Simulation summary

Q: What does r2SCAN molecular dynamics give for the recoil ejection of NH3 from the surface of initially clean TiN(100) with 8.4 H atoms added per nm² (one run with NH3 recoiling as a unit at an initial 1.492 eV along the outward normal, bound to the surface by 1 N–Ti bond, its N starting 0.65 Å below the uppermost atom, 0.71 nm² supercell at 0 K) (remark: may be off, as the trajectory didn't conserve energy well)?
A: The Ek of NH3 normal to the surface (t = 13.3 fs) is 1.07 eV, the Ek of NH3 normal to the surface (t = 29.8 fs) is 0.61 eV, the Ek of NH3 normal to the surface (t = 52.3 fs) is 0.34 eV, the Ek of NH3 normal to the surface (t = 79.3 fs) is 0.24 eV and the Ek of NH3 normal to the surface (t = 112.3 fs) is 0.19 eV.